Simulation summary

When SrTaSO7 [Aea2] is calculated with r²SCAN, the ρ is 4.94 g/cc, the energy above the convex hull of competing phases is 75 meV per atom and the cohesion energy is 5.72 eV/atom.
We ran an optimally tuned hybrid (PBE-based) on NaInSe2 [R-3m] and found that its optimally tuned α_SR is 27.3 % and its WF spread Ω for the orbital used to tune the hybrid is 2.79 Å².
We ran r²SCAN on orthorhombic WHf3N6 [Pmn21, no. 31] and found that its net magnetization is 0.00 Bohr magnetons per atom.
When tetragonal Ag2SrF4 [P4/nmm, no. 129] is calculated with r2SCAN+rVV10, the ρ is 6.26 g/cc, the energy above the convex hull of competing phases is 22 meV per atom and the cohesion energy is 4.16 eV/atom.
We ran r²SCAN on the (111) surface plane of cubic Mn3Si [Pm-3n, no. 223] and found that its surface energy is 1.51 J/m².
When trigonal TaAgS3 [P31, no. 144] is calculated with HSE06 with spin-orbit coupling, the HSE06 spin splitting at the conduction band minimum is 9 meV, the HSE06 k-linear spin-splitting coefficient at the CBM is 0.14 eV Å, the Rashba character of the spin texture around the conduction band minimum in HSE06 is 4 %, the single-axis share of the spin texture at the conduction band minimum in HSE06 is 65 %, the overall uniaxial spin fraction at the conduction band minimum in HSE06 is 34 % and the valley splitting energy at the top of the valence band with the HSE06 hybrid functional is 0.000 meV.
When the (331) surface plane of L21 GaCrFe2 is calculated with PBEsol, the surface energy is 2.58 J/m².
When monoclinic WAlSr3N5 [C2/c, no. 15] is calculated with r²SCAN, the theoretical band gap E_g is 2.68 eV.